First-principles data

formula & space group & system & method & remark & result \\
\hline
NH adsorbed on Cu(111) & - & simulation cell of 0.9 nm² in the surface plane & rev-vdW-DF2 & - & work function at a coverage of 1.1 per nm² 4.79 eV; mean Bader charge per adsorbate at 1.1 per nm² -0.73 e; work function at a coverage of 4.4 per nm² 4.11 eV; mean Bader charge per adsorbate at 4.4 per nm² -0.74 e \\
HfZrO4 & Pc & vacancy of O, on the O site with 2 Hf + 2 Zr neighbours at a mean 2.19 Å, net spin 0 μB at charge 0 and 1 μB at charge -1, in a metastable form at charge 0 & HSE06 & such energies were too low in their lab check & optical ionization energy (vertical) for electron detrapping from charge -1 1.38 eV \\
amorphous mixed oxide of indium, gallium and zinc in the atomic proportions 3:1:2 & - & O atom (neighbours Ga at 1.82 Å (which has 4 O), In at 2.12 Å (5 O), In at 2.20 Å (6 O); 3.98 Å from the defect) at interstitial H (charge -1; as H on metal; nearest metals In at 1.8 Å, In at 2.0 Å, In at 2.8 Å, In at 3.0 Å and In at 3.4 Å) & HSE06 ΔSCF on r2SCAN geometries & not checked against measurements; a learned potential made the glass; usually not the lowest form at this charge; includes a lasting rearrangement of the glass; without the cell's charged background, about 0.2 eV higher per unit of positive charge & O 1s core-level binding energy shift relative to the O average in the defect-free film 0.05 eV \\
product complex of the gas-phase ligand exchange WF6 + Al(N(CH3)2)3 → W(N(CH3)2)F5 + Al(N(CH3)2)2F & - & in the singlet electronic state & r2SCAN-D4//ωB97X-D3(BJ) & not checked against measurements & 298 K enthalpy referenced to the isolated reactants -157.0 kJ mol⁻¹ \\
C2H2* on B-precovered Ir(111), 23.3 B nm⁻² & - & simulation cell of 1.03 nm² in the surface plane & RPBE//rev-vdW-DF2 & the same calculation in rev-vdW-DF2 missed its lab check on clean surfaces; the surface itself rearranges; the layer rearranges into a higher form than its reference, and a lower one may exist; the search may have missed a lower arrangement of the layer & chemisorption or physisorption energy (negative if bound) -3.29 eV; E_ads − E_ads(clean surface), positive if weaker -0.98 eV \\
polar Pca2₁ phase of Hf0.5Zr0.5O2 with 3.12 cat.% Ca and compensating vacancies on 1.56% of O sites & - & ε = -1% (biaxial), (111) film, Zr16Hf15CaO63 SQS supercell, uniform P reversal along the tetragonal-mediated path & LDA & not checked against measurements & barrier height for polarization switching 48.4 meV per formula unit; energy difference between the reversed and initial states at fixed dopant positions 19.9 meV per formula unit; spontaneous polarization Ps (half the switched charge along c) 53.0 μC cm⁻² \\
amorphous SiO2 surface with an OH density of 4.1 nm⁻² & - & reaction O-H* + SiMe3(OMe) → O-SiMe3* + MeOH (SiMe3(OMe) = methoxytrimethylsilane), 1.45 nm² supercell, gas pressure 10 Pa & transition-state theory on ωB97M-V//r2SCAN+rVV10 & r2SCAN+rVV10 missed its lab check on sticking probabilities; one patch of a glass that a learned potential made; the slab has a lower form & Arrhenius activation energy of the surface reaction starting from the adsorbed state at 250 °C 1.49 eV; log10(k/s⁻¹) from the adsorbed state at 250 °C -2.9; log10 of the rate constant of the reverse reaction in s⁻¹ at 250 °C -1.4; log10 of the reactive sticking coefficient at 250 °C -11.6 \\
Al & Fm-3m, #225 & [110] compression with full transverse and shear relaxation & r2SCAN & not checked against measurements; in r2SCAN an instability sets in before the peak; the crystal gives way abruptly & first-peak true compressive stress of the perfect crystal 125.5 GPa; nominal compressive strain at the stress maximum 25 % \\
clean (111) facet of Pt & - & reaction Ru(dmbd)(CO)3 → C9H9O3Ru* + H* (by C-H scission; Ru(dmbd)(CO)3 = tricarbonyl(2,3-dimethylbutadiene)ruthenium), 1.07 nm² supercell, gas pressure 10 Pa & transition-state theory on r2SCAN+rVV10 & this method missed its lab check on sticking probabilities; its electronic state is in doubt; with estimated vibrations & log10 of the rate constant of the reverse reaction in s⁻¹ at 250 °C 6.9; log10 of the reactive sticking coefficient at 250 °C 0.0 \\
amorphous In-Ga oxide (In:Ga = 1:5) & - & O atom (neighbours Ga at 1.88 Å (which has 4 O), Ga at 2.00 Å (4 O), Ga at 2.01 Å (4 O); 1.76 Å from the defect) at an O vacancy holding one H (charge 0; as H on metal; the missing O was bonded to 3 Ga; nearest metals Ga at 1.7 Å, Ga at 1.9 Å, Ga at 2.2 Å, In at 3.1 Å and Ga at 3.4 Å) & HSE06 on r2SCAN geometries & a learned potential made the glass; this form is never the stable one in HSE06 & site-projected s spin magnetisation (PAW sphere) 0.012 electrons; spin-up minus spin-down p occupancy of the atom's PAW sphere 0.060 electrons \\
thermal ALD of Ru on Ru(0001) from Ru(EtCp)2, then H2O & - & doses: 10 Pa for 2 s then 100 Pa for 10 s, with 5 s purges & a mean-field microkinetic model on optB88-vdW//rev-vdW-DF2 (worse than guessing on published processes) & this model missed its lab check; the model has no sink for the precursor's carbon, so any that stays limits growth; no growth of Ru, with solid C favoured; that may be false, as this functional puts deposition too far uphill & net Ru gain per ALD cycle at a substrate temperature of 100 °C 0.00 atoms/nm²; net Ru gain per ALD cycle at a substrate temperature of 200 °C 0.00 atoms/nm² \\
monolayer CuInP2S6 in the CuInP2S6-type structure & - & relaxed from a polar start, dipole pointing up & HSE06 on r2SCAN+rVV10 geometries & not checked against measurements; another form is lower than the polar one & Ev(K) vs. top-surface vacuum level -6.535 eV; CBM energy at the Γ point referenced to the top-surface vacuum level -3.692 eV \\
Si & - & Si_i center, most stable configuration of each charge state & DD-r2SCAN & - & lowest principal value of the force dipole tensor at defect charge q = -1, Fermi level at the top of the valence band (positive when it dilates the crystal) 0.1 eV; intermediate principal component of the defect elastic dipole in charge state -1, Fermi energy at the valence-band maximum, positive for a defect that expands the host 8.4 eV; maximum eigenvalue of the elastic dipole tensor Pij for q = -1 and EF = E_VBM (positive = expansive) 11.7 eV \\
P substituting for Al at the Σ11 (113)[1-10] symmetric tilt grain boundary in L12 Al3Sc & - & 1.81 solute atoms per nm² & r2SCAN + Landauer transport & this method missed its lab check on pure metals' clean boundaries; may not be converged & ΔγGB (specific resistance change from the clean GB) -0.040 fΩ m²; resistance-area product 1.69 fΩ m²; ⟨R⟩, average electron reflection probability 49.3 %; Landauer conductance per unit area 0.2908 ×10¹⁵ S/m² \\
Mo3Al & Pm-3n, #223 & free-standing (100) nanofilm (thickness 0.19 nm), 1 atomic layer, both faces Al/Mo-terminated & r2SCAN & magnetic here, unlike the bulk, perhaps spuriously; functionals differ widely on its moments & DOS at EF 0.868 states/(eV atom) \\
atomic F adsorbed on hydroxylated monoclinic HfO2(-111), with 2.3 terminal OH, 2.3 bridging OH and 2.3 H2O per nm² & - & coverage of 0.76 × 10¹⁴ cm⁻² & r2SCAN+rVV10 & - & net QTAIM charge of the adsorbate -0.77 e; vacuum level shift upon adsorption 0.19 eV; absolute net spin population of the adsorbate from Hirshfeld analysis 0.00 μB \\
polar Pca2₁ phase of ZrO2 with 3.12 cat.% Ca and compensating vacancies on 1.56% of O sites & - & (111) layer under equibiaxial strain of 0%, one Zr31CaO63 special quasi-random cell, domain-wall-free switching through Pbcm with oxygen displaced across the cation layers & PBEsol & not checked against measurements & barrier height for polarization switching 136.7 meV per formula unit; energy difference between the reversed and initial states at fixed dopant positions -0.1 meV per formula unit; spontaneous polarization Ps (half the switched charge along c) 65.2 μC cm⁻² \\
host Zn-O bond close to the interface of an amorphous HfO2 film on amorphous InGaZnO4 & - & 0.4 Å into the amorphous HfO2 from interface 1, total charge 0, reaction: Zn-O + H2O → Zn-OH + H-O & HISS & one path at one site in one model; not checked against measurements & initial-state energy, EIS, with the lone neutral site and H2O in the gas phase as the energy zero -0.63 eV; apparent reaction barrier measured from the isolated neutral site and gaseous H2O 0.93 eV; EFS relative to neutral site + H2O(g) -0.95 eV \\
the gas-phase reaction Al(NMe2)3 + NH3 → Al(NH2)(NMe2)2 + HNMe2 & - & - & PBE0-D3(BJ) & - & absolute wavenumber of the transition state's imaginary normal mode 1303 cm⁻¹; internuclear distance of the partially broken N-H bond in the activated complex 1.271 Å; internuclear distance of the partially broken Al-N bond in the activated complex 1.943 Å; interatomic distance between nitrogen and hydrogen in the transition state, for the bond that forms 1.366 Å; interatomic distance between aluminum and nitrogen in the transition state, for the bond that forms 1.948 Å \\
antipolar Pbca-ZrO2 with 3.12% of the host cations replaced by gadolinium and 3.12% by niobium & - & zero stress, one Zr30GdNbO64 special quasirandom structure (SQS) & r2SCAN & not checked against measurements & shortest edge length of the pseudo-cubic unit cell 5.052 Å; intermediate pseudocubic lattice parameter 5.105 Å; pseudocubic long-axis length 5.274 Å \\
uncovered (110) face of molybdenum & - & C atom (in C10H9ClHf; bonded to H, 2 C and Hf, and to Mo of the surface; one of 2 alike) of reacted HfCp2Cl2 (split into C10H9ClHf (on Mo), H (on Mo) and Cl (on Mo)), coverage 0.89 × 10¹⁴ cm⁻² & r2SCAN on r2SCAN+rVV10 geometries & other products may be lower & C Bader charge (ground state) -0.32 e; Bader charge on C in the core-hole state, including the charge of the hole -1.30 e; ΔN_Bader of the adsorbate (core-hole state minus ground state, overestimates charge transfer) 0.81; difference between the highest and lowest initial-state C 1s shifts of like atoms 0.29 eV \\
hydrogenated amorphous silicon carbide (SiC:H) with 42% H (modelled as Si40C44H60) & - & one Ne atom, at one cell's lowest site, centred 2.37 Å from the nearest atom of the undisturbed glass, closest contact Ne to H 2.42 Å & r2SCAN on r2SCAN+rVV10 geometries & not checked against measurements; the glass is a bond-switching model & insertion energy (from the gas phase, negative when bound) -0.01 eV \\
gas-phase electron-impact dissociative ionization RuOCl3 + e⁻ → Cl⁺ + RuOCl2 + 2e⁻ & - & - & PBE0-D3(BJ)//ωB97X-D3(BJ) & not checked against measurements; a ground state's spin is unsure & thermodynamic threshold energy at 0 K 15.37 eV \\
gas-phase reaction e + La(SiH3)Cl2 → SiH3⁺ + LaCl2 + 2e & - & - & ωB97M-V//ωB97X-D3(BJ) & not checked against measurements & thermodynamic threshold energy at 0 K 10.42 eV \\
gaseous Zr(MeCp)2Me(OMe) & - & name: methoxo(methyl)bis(methylcyclopentadienyl)zirconium & ωB97X-D3(BJ) & - & length of the shortest bond between central Zr and ligand C 2.271 Å; longest Zr–C distance from the central atom to a ligand 2.552 Å; Zr–O separation 1.945 Å; smallest C-Zr-MeCp angle 103 degrees; largest C-Zr-MeCp angle 104 degrees; C–Zr–O angle 98 degrees \\
substitutional N at the O site in a-InGaZnO with In:Ga:Zn = 1:3:2 & - & - & HSE06 & a learned potential made the glass; not checked against measurements, and a related check on crystals missed & transition energy E(+1/-1), standard deviation over sites 0.19 eV; standard deviation of ε(+1/-1) − E_VBM across sites 0.16 eV \\
the gas-phase dissociation BCl2(StBu)⁻ → BCl(StBu)⁻ + Cl & - & - & ωB97M-V//ωB97X-D3(BJ) & not checked against measurements & dissociation energy D_0 4.11 eV \\
a single Pt adatom on Ti(0001) & - & - & transition-state theory on r2SCAN+rVV10 with PBEsol's prefactor & this method missed its lab check on barriers & Γ_hop per path in the easiest direction at 25 °C 1.7e+09 s⁻¹; Γ_hop per path in the easiest direction at 100 °C 7.1e+09 s⁻¹; Γ_hop per path in the easiest direction at 250 °C 3.7e+10 s⁻¹; Γ_hop per path in the easiest direction at 400 °C 9.3e+10 s⁻¹ \\
the reaction SiCH3* + H* → CH4* + Si* on Si-terminated NbSi2(10-12) & - & - & harmonic transition-state theory on rev-vdW-DF2 & this method missed its lab check on barriers & log10 of the forward rate constant in s⁻¹ at 200 °C, per site at unit coverages -10.3; log10 of the forward rate constant in s⁻¹ at 300 °C, per site at unit coverages -6.2; log10 of the forward rate constant in s⁻¹ at 400 °C, per site at unit coverages -3.3; log₁₀(k_−1/s⁻¹), reverse step, per site with θ = 1 for each reacting adsorbate, T = 300 °C -2.3 \\
second transition state in the aqueous cleavage of the Si-O bond of Si(OSiH3)3-OH (a cluster model of SiO2) by HO2⁻ (keeping its O-O bond) & - & 3 further explicit waters, etchant at 1 mol/L, associative path; at this point: Si-O breaks and H transfer & B3LYP-D4/C-PCM & - & r(Si–O_leaving) 2.171 Å; magnitude of the imaginary vibrational frequency 114 cm⁻¹ \\
the gas-phase reaction Bi(OtBu)3 + H2O → Bi(OH)(OtBu)2 + tBuOH & - & - & ωB97M(2)//PBE0-D3(BJ) & not checked against measurements & reaction enthalpy change, ΔH_rxn (298 K) 4.4 kJ mol⁻¹ \\
gas-phase reaction CF2CCHC(CF2)OH → CF2CCHC(CF2)O + H & - & - & a collision-limit estimate on PBE0-D3(BJ) with Lindemann falloff & not checked against measurements & log10 of the upper-bound rate coefficient in s⁻¹ (300 °C, 100 Pa N2 buffer gas) -13.1 \\